Cr5Al2C3 (R-3m, rhombohedral) | r²SCAN | volume 10.8 Å³/atom
Fe6Zn (R-3m, rhombohedral) | r²SCAN | bulk modulus K 164 GPa
Zn3Al2Te6 (C2, monoclinic) | r2SCAN+rVV10 | calculated band gap 1.92 eV
Co3Ni (Pm-3m, cubic) | r²SCAN | maximum magnetic moment on an individual atom 1.99 μB | saturation magnetic polarisation Js 1.71 T | spin polarization ratio at the Fermi energy (absolute value) 67 % | energy of the lowest non-ferromagnetic order relative to the ferromagnetic state 172 meV per magnetic atom